R-3c InBO3(10-11) on C2/c Ta2O5(100)
functional: r2SCAN+rVV10
work of separation W_sep: 1.09 J/m^2
shortest interatomic distance across the interface: 2.15 Å
interface dipole Δ: -0.389 eV

cubic Pd (111) deposited on trigonal CaZn2As2 (0001)
functional: r2SCAN+rVV10
remark: this method failed a lab check: work of separation
work of separation W_sep: 2.26 J/m^2

cubic PdSb2 (100) deposited on tetragonal LaOF (001)
functional: r2SCAN+rVV10
remark: this method failed a lab check: work of separation
work of separation W_sep: 0.506 J/m^2

cubic Li (110) deposited on hexagonal Hf5Si3 (10-10)
functional: r2SCAN+rVV10
work of separation W_sep: 2.00 J/m^2
shortest interatomic distance across the interface: 2.55 Å
Φ(film) − Φ(substrate): -1.12 eV

monoclinic MoTe2 (001) deposited on rhombohedral NaHoS2 (0001)
functional: r2SCAN+rVV10
remark: this method failed a lab check: work of separation
work of separation W_sep: 0.294 J/m^2

Nb2CS2 (2L)
functional: r2SCAN+rVV10
remark: this method failed a lab check: work of separation
ideal work of separation: 0.381 J/m^2

Pm-3m NiAl(110) on P42/mnm CrO2(110)
functional: r2SCAN+rVV10
work of separation W_sep: 3.43 J/m^2
shortest interatomic distance across the interface: 1.89 Å
Φ(film) − Φ(substrate): -1.13 eV

cubic TaC (100) deposited on orthorhombic Bi2Al4O9 (100), fit 2
functional: r2SCAN+rVV10
remark: this method failed a lab check: work of separation
work of separation W_sep: 0.258 J/m^2

Cmc21 Si2N2O(110) on Fm-3m ZrO2(110)
functional: r2SCAN+rVV10
work of separation W_sep: 2.37 J/m^2
shortest interatomic distance across the interface: 1.64 Å
interface dipole Δ: 1.94 eV

cubic CdSe (110) deposited on rhombohedral Cs2O (0001), fit 2
functional: r2SCAN+rVV10
work of separation W_sep: 0.307 J/m^2
shortest interatomic distance across the interface: 3.55 Å
interface dipole Δ: 2.51 eV

orthorhombic SrZrO3 (010) deposited on cubic GeTe (100)
functional: r2SCAN+rVV10
work of separation W_sep: 0.915 J/m^2
shortest interatomic distance across the interface: 1.94 Å
interface dipole Δ: -1.23 eV

cubic NiAl (111) deposited on cubic GaP (111)B, fit 3
functional: r2SCAN+rVV10
remark: this method failed a lab check: work of separation
work of separation W_sep: 2.78 J/m^2

cubic Pd (110) deposited on cubic SrTiO3 (110), fit 2
functional: r2SCAN+rVV10
remark: this method failed a lab check: work of separation
work of separation W_sep: 1.42 J/m^2

cubic InAs (100) deposited on cubic PbS (100)
functional: r2SCAN+rVV10
work of separation W_sep: 0.686 J/m^2
shortest interatomic distance across the interface: 2.63 Å
interface dipole Δ: 0.451 eV

cubic TmMg (100) deposited on cubic TiN (100)
functional: r2SCAN+rVV10
work of separation W_sep: 2.00 J/m^2
shortest interatomic distance across the interface: 2.28 Å
Φ(film) − Φ(substrate): 0.330 eV

orthorhombic YFeO3 (001) deposited on cubic CeO2 (110), fit 2
functional: r2SCAN+rVV10
work of separation W_sep: 1.70 J/m^2
shortest interatomic distance across the interface: 2.32 Å
interface dipole Δ: 1.55 eV

hexagonal Zr (10-11) deposited on tetragonal GeO2 (110), fit 3
functional: r2SCAN+rVV10
remark: this method failed a lab check: work of separation
work of separation W_sep: 3.28 J/m^2

Cmce Bi2TeO6(110) on Pnma BaI2(001)
functional: r2SCAN+rVV10
work of separation W_sep: 0.619 J/m^2
shortest interatomic distance across the interface: 2.50 Å
interface dipole Δ: -0.146 eV

orthorhombic LaFeO3 (110) deposited on hexagonal WSe2 (0001)
functional: r2SCAN+rVV10
work of separation W_sep: 0.369 J/m^2
shortest interatomic distance across the interface: 3.14 Å
interface dipole Δ: -0.0507 eV

orthorhombic NiB (010) deposited on orthorhombic Sr3Sn2O7 (100)
functional: r2SCAN+rVV10
remark: this method failed a lab check: work of separation
work of separation W_sep: 0.914 J/m^2

hexagonal Ta2AlC (0001) deposited on orthorhombic Ca2Al2O5 (110)
functional: r2SCAN+rVV10
remark: this method failed a lab check: work of separation
work of separation W_sep: 1.47 J/m^2

P-62m Pd2Ge(10-10) on Pnma TiSi(001)
functional: r2SCAN+rVV10
work of separation W_sep: 3.74 J/m^2
shortest interatomic distance across the interface: 2.34 Å
Φ(film) − Φ(substrate): 0.639 eV

Pm-3m ZrRu(110) on Pnnm CrB4(001)
functional: r2SCAN+rVV10
work of separation W_sep: 4.96 J/m^2
shortest interatomic distance across the interface: 2.24 Å
Φ(film) − Φ(substrate): -0.576 eV

Im-3m Na(110) on R-3m PdCoO2(01-12), fit 2
functional: r2SCAN+rVV10
work of separation W_sep: 1.54 J/m^2
shortest interatomic distance across the interface: 2.31 Å
Φ(film) − Φ(substrate): -2.06 eV